Computed values

Within DFT-PBE, YLaO₃ in P3̄m1, trigonal (periodic 2/2 multilayer) is found to have a mean atomic volume of 15.2 Å³ per atom.